Calculated properties

Crystal; Symmetry; Method; Result
TiRhAl6; P4/mmm, no. 123; DFT-HSE06; lowest optical-branch frequency at the BZ center (negative for an imaginary mode) 62.96 cm⁻¹
Ca3Te2Se; Immm, no. 71; DD-RSH-CAM+SOC; calculated VBM–CBM gap 2.57 eV